First-principles data

[LDA] AgCu₂Sn [Pm]: shortest center-to-vertex distance in the Cu coordination polyhedron = 2.560 Å, longest Cu–neighbour distance in the first coordination sphere = 3.108 Å
[PBEsol] vesignieite BaH₂Cu₃V₂O₁₀ [C2/m]: shortest center-to-vertex distance in the Cu coordination polyhedron = 1.880 Å, longest Cu–neighbour distance in the first coordination sphere = 1.980 Å
[PBEsol] Ni₃AuCu₂Sn₂ [Pm]: shortest center-to-vertex distance in the Cu coordination polyhedron = 2.501 Å
[PBE] Cu₂H₂OS [Pm]: shortest center-to-vertex distance in the Cu coordination polyhedron = 2.004 Å
[PBE] Au₃CuSn₄ [C2/m]: shortest center-to-vertex distance in the Cu coordination polyhedron = 2.644 Å, longest Cu–neighbour distance in the first coordination sphere = 2.863 Å
[PBEsol] CuCo₂BiO₄ [C2/m]: shortest center-to-vertex distance in the Cu coordination polyhedron = 2.176 Å, longest Cu–neighbour distance in the first coordination sphere = 2.176 Å
[PBE] Ti₄NiCu₃Al₄ [Pm]: shortest center-to-vertex distance in the Cu coordination polyhedron = 2.405 Å, longest Cu–neighbour distance in the first coordination sphere = 2.917 Å
[PBEsol] Ti₃CuAl₂ [P2/m]: shortest center-to-vertex distance in the Cu coordination polyhedron = 2.735 Å, longest Cu–neighbour distance in the first coordination sphere = 2.858 Å
[PBE] MnCu₅ [P2/m]: shortest center-to-vertex distance in the Cu coordination polyhedron = 2.558 Å, longest Cu–neighbour distance in the first coordination sphere = 2.618 Å
[PBEsol] Cu₆Al₅ [C2/c]: shortest center-to-vertex distance in the Cu coordination polyhedron = 2.430 Å, longest Cu–neighbour distance in the first coordination sphere = 2.669 Å
[PBEsol] ScCu3In2O6 [C2/m]: shortest center-to-vertex distance in the Cu coordination polyhedron = 1.817 Å, longest Cu–neighbour distance in the first coordination sphere = 1.827 Å
[LDA] CuSbBr₄ [P2/m]: shortest center-to-vertex distance in the Cu coordination polyhedron = 2.532 Å, longest Cu–neighbour distance in the first coordination sphere = 2.640 Å